Calculated properties

rhombohedral TiTa<sub>2</sub>Fe<sub>8</sub>Al [R3m, #160]; r²SCAN; formation energy -0.2 eV/atom